Calculated properties

HSE03 run on Ag3CuTi2 (P-6m2, hexagonal), +1.5% isotropic strain within the (11-20) plane finished: near-Fermi-level density of states (DOS, window half-width ≈ 0.2 eV) = 0.641 states/eV per atom, energy difference ΔE with respect to the unstrained lattice = 4.116 meV per atom, direction-averaged in-plane stress σ_ip (positive for tension) = 2.546 GPa
PBEsol run on Ag2PS3 (silver hexathiohypodiphosphate) (Imm2, orthorhombic) finished: near-Fermi-level density of states (DOS, window half-width ≈ 0.2 eV) = 0.241 states/eV per atom, shear modulus (VRH average) = 16.98 GPa, Young's modulus (Voigt–Reuss–Hill average) = 46.80 GPa, Poisson's ratio (Hill) = 0.378, v_L (polycrystal) = 4.330 km s⁻¹, transverse acoustic velocity v_T in polycrystalline form = 1.918 km s⁻¹
OFR2 run on Sn2Al3CuZr3 (P-62m, hexagonal) (remark: doubtful: the average over energy may be far from the value at the Fermi level itself, and can even change the other way) finished: near-Fermi-level density of states (DOS, window half-width ≈ 0.2 eV) = 0.239 states/eV per atom
PBEsol run on NbSi3C3Sn (Pm, monoclinic) finished: near-Fermi-level density of states (DOS, window half-width ≈ 0.2 eV) = 0.360 states/eV per atom, shear modulus (VRH average) = 77.14 GPa, Young's modulus (Voigt–Reuss–Hill average) = 190.1 GPa, Poisson's ratio (Hill) = 0.232, v_L (polycrystal) = 6.616 km s⁻¹, transverse acoustic velocity v_T in polycrystalline form = 3.906 km s⁻¹